DFT results

Q: What does transition-state theory on r2SCAN+rVV10 give for the reaction [C4H9O3P]H* + MoCl5 → [C4H9O3P]MoCl4* + HCl at a full inhibitor layer of butylphosphonic acid (bound by BuPO3H2 + OH* → PC4H10O3* + H2O; 3.4 per nm²) on amorphous SiO2 with 4.1 OH/nm² (1.45 nm² cell, gas at 10 Pa) (remark: not checked against measurements; a chelated product may be lower; an unconfirmed saddle; one patch of a glass that a learned potential made; the slab has a lower form; with estimated vibrations)?
A: The log10 of the net rate per site in s⁻¹ at 250 °C, ignoring competing reactions is -0.5, the log10 of the net rate per site in s⁻¹ at 400 °C, ignoring competing reactions is -0.5 and the log10 of the net rate per site in s⁻¹ at 550 °C, ignoring competing reactions is -0.5.